First-principles data

ωB97X-D3(BJ) run on transition state of the gas-phase reaction Hf(MeCp)2(CH3)2 + cyclo[OSiH2OSiH2] → Hf(OSiH2OSiH2(cyclo[C(CH3)CHCHCHCH]))(MeCp)(CH3)2, singlet path; second reactant: a molecular model of a siloxane ring of two Si; surface modeled: silica finished: length of the forming Si–C bond = 2.10 Å, forming-bond Si-C Mayer BO = 0.61
binary-encounter-Bethe (BEB) theory on Hartree-Fock orbitals with an ωB97M-V threshold run on gaseous InMe(NH2)2, name: diamido(methyl)indium (remark: this method missed its lab check) finished: peak value of the total electron ionisation cross-section Q_ion = 12.3 Å²
DD-RSH-CAM run on HfSiO4 in I41/amd, interstitial Co (remark: a lower state may be missing; the carriers may be the host's own; a charge may not be stable; this method missed its lab check) finished: highest stable defect charge state = 4 e
BEEF-vdW on rev-vdW-DF2 geometries run on bare α-Al2O3(1-102) slab, ordered monolayer of the alcohol C18H38O (R-OH → RO* + H*, R = octadecyl, H* on a surface anion) (remark: not checked against measurements; a small difference, which magnifies errors) finished: reaction energy per additional molecule as coverage goes from 2.74 to 4.11 nm⁻² (negative if favourable) = -2.5 eV
r2SCAN run on NiAl (nickel monoaluminide) in Pm-3m, tensile axis ∥ [210], all other σij = 0 (remark: past the first instability in r2SCAN) finished: σ_true (tension, ε = 45%) = 25.2 GPa
r2SCAN+rVV10 on r2SCAN geometries run on hydroxylated m-HfO2(-111) (2.3 terminal + 2.3 bridging OH nm⁻²) after 3.1 nm⁻² OH → Cl exchanges, one impact of a neutral 50 eV Ar atom, incidence along the normal, b = 1.87 Å to O at the top and b = 0.10 Å to Hf at depth 1.0 Å below the top, aimed 0.1 Å from the highest Hf atom, slab at 0 K (remark: not checked against measurements; the pseudopotentials make the closest collision's repulsion too high; one trajectory, not a mean; too near zero to tell its sign) finished: net impact-induced energy change after slab relaxation, counting departed species at rest and taking the unimpacted slab plus free projectile as zero = 0.14 eV
r2SCAN ΔSCF on r2SCAN+rVV10 geometries run on clean β-Si3N4(0001) slab, surface N atom (bonded to 3 Si, and to Ti of the adsorbate; 0.1 Å below the adsorbate-free surface's top heavy atom) beside intact adsorbed Ti(NMe2)4, surface coverage 0.67 nm⁻² (remark: its lab check passed, but had no case like this; the surface is metastable, as it has a lower form; at best metastable, as a reacted form is lower) finished: BE(N 1s) relative to E_vac of the surface prior to adsorption (single-line experimental calibration) = 403.26 eV, N 1s core-level shift with respect to the substrate line = 0.62 eV, initial-state contribution to the substrate-referenced nitrogen 1s binding-energy shift = 0.95 eV, relaxation contribution to the N 1s chemical shift with respect to the substrate peak = -0.33 eV
r2SCAN run on amorphous gallium zinc oxide with an atomic Ga:Zn ratio of 1:1, 36 Ga atoms, quenched structure 7, no defects (remark: not checked against measurements; a learned potential made the glass) finished: mean initial-state 1s binding energy of the 31 Ga atoms bound to 4 O minus that of all Ga atoms = -0.01 eV, mean initial-state 1s binding energy of the 4 Ga atoms bound to 5 O minus that of all Ga atoms = 0.08 eV